HSE gives InAlSc₂O₆ in No. 146 (remark: doubtful: it includes the strain energy of another functional's geometry) an energy of mixing from ScInO3 and ScAlO3 in the R32 structure of -5.291 meV/atom.